Computed values

We ran r2SCAN on NaLiZnTe2 in I-4m2, tetragonal and found that its conduction-band effective mass is 0.17 mₑ.

We ran r2SCAN+rVV10 on C2H6Zn in P2_1/c, monoclinic (P = 3 GPa) (remark: doubtful) and found that its conduction-band effective mass is 1.63 mₑ.

We ran r2SCAN+rVV10 on Pb5GeO8 in P-1, triclinic ((001) biaxial strain, ε = +2%) (remark: doubtful) and found that its conduction-band effective mass is 1.40 mₑ.

We ran GAM on CuVF6 in R-3, rhombohedral (remark: doubtful) and found that its conduction-band effective mass is 2.13 mₑ.

When C2H6Br5SeTa in Cmc2_1, orthorhombic ((100) biaxial strain, ε = +1.6%) is calculated with r2SCAN+rVV10 (remark: doubtful), the conduction-band effective mass is 3.80 mₑ.

We ran PBEsol on Cs5CuO2Te in P4/mmm and found that its conduction-band effective mass is 0.48 mₑ.

When BTe in Fmm2 is calculated with TASK (remark: doubtful), the conduction-band effective mass is 0.37 mₑ.

When lead manganese tungstate (Pb2MnWO6) in C2/m, monoclinic is calculated with r2SCAN, the conduction-band effective mass is 0.80 mₑ.